DFT results

[DFT (PBE)] rhombohedral Ti2Si (R-3m): lattice parameter a = 3.576 Å, c lattice constant = 14.17 Å, crystal density = 3.929 g/cc, mean distance to the closest neighbouring atom = 2.474 Å